Crystal, Space group, Theory, Lowest thermal expansion in any direction at 300 K by HSE06 [10⁻⁶/K], Size of the thermal expansion along the axis that changes most at 300 K by HSE06 [10⁻⁶/K]
GaSiPN4, "Cc, #9", first-order quasi-harmonic phonons in HSE06 (with r2SCAN's k-mesh correction), 1.2, 2